Relaxed structures from a DFT study of Sc on Hf's site next to a vacancy of O in HfO2 (Pca21); on the O site with 3 Hf at a mean 2.10 Å

They can include metastable forms, forms that only their symmetry keeps from distorting, and reference structures, such as a clean host or a free molecule. Many lattices were held, and may come from another functional. Learned potentials proposed many of the starting structures, and made any amorphous part.

A supercell with the defect (47 Hf, 95 O and 1 Sc atoms, charge +2, net moment 1 μB), relaxed in HSE06:
143
Lattice="-5.2461 -10.0602 5.0588 -5.2461 5.0301 -10.1176 5.2461 -5.0301 -10.1176" pbc="T T T"
Hf -0.171 -1.198 -17.668
O -1.428 -4.853 -16.442
O -1.404 0.184 -16.42
O -0.72 -2.19 -15.887
Hf -2.487 -6.224 -15.2
Hf 0.162 -3.873 -15.162
Hf -2.446 -1.177 -15.162
Sc -4.976 -9.144 -15.15
O -3.903 -5.261 -13.913
O -1.251 -4.87 -13.918
O -3.833 -0.192 -13.915
O -1.205 0.176 -13.901
O -4.496 -7.829 -13.369
O -2.027 -7.241 -13.394
O -4.548 -2.876 -13.377
O 0.724 -2.86 -13.366
O -1.915 -2.183 -13.354
Hf 2.467 -3.865 -12.664
Hf -2.731 -8.957 -12.577
Hf -0.18 -6.183 -12.643
Hf -5.479 -6.072 -12.604
Hf -2.802 -3.859 -12.635
Hf -0.176 -1.182 -12.636
Hf -2.792 1.165 -12.635
O -4.033 -10.242 -11.356
O -4.042 -5.198 -11.368
O 1.222 -5.196 -11.396
O -1.411 -4.842 -11.387
O 3.883 -4.8 -11.386
O -4.03 -0.192 -11.386
O -1.415 0.181 -11.374
O -1.397 -9.892 -11.345
O -5.961 -7.211 -10.887
O -0.724 -7.199 -10.872
O 2.039 -2.84 -10.856
O -3.328 -7.892 -10.823
O -3.322 -2.857 -10.838
O -5.952 -2.168 -10.837
O -0.672 -2.175 -10.829
O -3.305 2.138 -10.814
Hf -2.459 -11.264 -10.077
Hf -5.07 -8.874 -10.089
Hf 0.2 -8.834 -10.139
Hf -2.453 -6.204 -10.105
Hf 2.831 -6.181 -10.113
Hf 0.195 -3.856 -10.109
Hf -5.064 -3.831 -10.078
Hf -2.448 -1.174 -10.106
Hf -5.061 1.173 -10.111
O 1.438 -5.195 -8.859
O -1.179 -4.842 -8.859
O -3.844 -0.204 -8.852
O -6.461 0.187 -8.856
O -3.818 -10.249 -8.817
O -1.2 -9.819 -8.849
O -3.827 -5.212 -8.845
O 4.065 -4.868 -8.808
O -6.461 -4.845 -8.849
O -1.231 0.183 -8.842
O 0.799 -2.787 -8.369
O -1.856 -12.232 -8.276
O -4.51 -7.891 -8.282
O 0.722 -7.879 -8.325
O -7.138 -7.218 -8.325
O -1.917 -7.206 -8.312
O 3.335 -7.202 -8.308
O -4.537 -2.859 -8.289
O -7.177 -2.17 -8.309
O -1.899 -2.192 -8.308
O -4.538 2.162 -8.301
Hf -0.091 -11.143 -7.753
Hf -2.799 -8.885 -7.552
Hf 2.467 -8.862 -7.578
Hf -5.418 -6.188 -7.587
Hf -0.171 -6.211 -7.587
Hf -8.067 -3.852 -7.562
Hf -2.79 -3.862 -7.567
Hf 2.489 -3.869 -7.592
Hf -5.437 -1.174 -7.578
Hf -0.199 -1.178 -7.558
Hf -2.809 1.165 -7.582
O 1.183 -10.244 -6.353
O -4.073 -10.228 -6.291
O -1.378 -10.235 -6.284
O -9.19 -5.315 -6.337
O -4.024 -5.237 -6.317
O 1.222 -5.223 -6.334
O -1.4 -4.87 -6.325
O -6.648 -4.819 -6.306
O -4.053 -0.195 -6.317
O -1.422 0.181 -6.317
O 1.906 -7.901 -5.765
O -0.748 -7.29 -5.835
O -5.945 -7.188 -5.788
O -3.35 -2.864 -5.772
O -8.807 -2.784 -5.817
O 1.92 -2.845 -5.819
O -6.027 -2.201 -5.778
O -0.722 -2.193 -5.785
O -3.336 2.166 -5.764
O -3.303 -7.94 -5.741
Hf 0.188 -3.862 -5.059
Hf -5.122 -8.865 -5.043
Hf 0.172 -8.896 -5.044
Hf -7.674 -6.228 -5.048
Hf -2.456 -6.204 -5.048
Hf -5.078 -3.866 -5.05
Hf -2.461 -1.181 -5.048
Hf -2.645 -11.177 -4.946
O -1.297 -9.818 -3.787
O -9.05 -5.235 -3.754
O -3.833 -5.208 -3.797
O -6.446 -4.858 -3.768
O -1.202 -4.845 -3.81
O -3.855 -0.199 -3.798
O -1.222 0.178 -3.799
O -3.902 -10.204 -3.742
O -1.774 -12.281 -3.387
O 0.727 -2.85 -3.264
O -4.546 -7.866 -3.246
O -7.15 -7.216 -3.23
O -1.92 -7.169 -3.231
O -4.575 -2.851 -3.241
O -1.916 -2.168 -3.245
Hf -2.826 -8.822 -2.494
Hf -5.41 -6.205 -2.499
Hf -0.164 -6.192 -2.527
Hf -2.795 -3.852 -2.531
Hf -0.165 -1.179 -2.528
O -1.427 -9.862 -1.255
O -4.021 -5.193 -1.268
O -1.395 -4.827 -1.278
O -4.041 -10.241 -1.249
O -3.344 -7.866 -0.713
O -5.949 -7.19 -0.682
O -3.318 -2.827 -0.729
O -0.686 -2.152 -0.712
Hf -2.464 -11.237 0.025
Hf -5.085 -8.894 0.011
Hf -2.421 -6.193 -0.01
O -3.828 -5.196 1.235
O -3.839 -10.226 1.271
O -4.552 -7.881 1.805
